Calculated properties

OH-terminated amorphous SiO2 (4.1 OH nm⁻²), band of the O-H stretch of weakly hydrogen-bonded OH bonded to Si (one mode per cell) at the reacting site before the step O-H* + O-HfI3* → (O)2HfI2* + HI (earlier: HfI4 binds at O-H and loses I as HI), 1.5 nm² cell / PBEsol (remark: one small patch, and a learned potential made the glass) / mean length of the stretching bonds: 0.987 Å